DFT results

- BiSb2Te3 in P-3m1: r2SCAN+D4 magnetic moment 0.00 μB/atom
- LiCd2InTe4 in I-42m: HSE06+D3 magnetic moment 0.00 μB/atom
- YSbO4 in P2_1/c: DFT (r2SCAN) magnetic moment 0.00 μB/atom
- Ti3MoAl2 in P-3m1: DFT (r2SCAN) magnetic moment 0.00 μB/atom
- Hf3AlC2 MAX phase in P6_3/mmc: r2SCAN+rVV10 magnetic moment 0.00 μB/atom
- BaY2O2 in I4/mmm: r2SCAN+rVV10 magnetic moment 0.00 μB/atom
- Rb2PaF7 in C2/c: DFT (r2SCAN) magnetic moment 0.00 μB/atom
- Zn3BeTe4 in P-43m: DFT (r2SCAN) magnetic moment 0.00 μB/atom